Calculated properties

* CaThGeTe (P4/mmm, tetragonal): r2SCAN+rVV10 magnetic moment 0.00 μ_B/atom